[rev-vdW-DF2] Sr2Bi2Se5 (space group #164): calculated smallest direct gap = 0.601 eV
[PBE0] SnTiO3 (space group #38), at the lattice parameters of GeTiO3: calculated smallest direct gap = 3.514 eV
[r2SCAN+rVV10] TiSnS3Se (space group #156): calculated smallest direct gap = 0.284 eV
[DFT (LDA)] ZrGe2SiO8 (space group #12): calculated smallest direct gap = 2.409 eV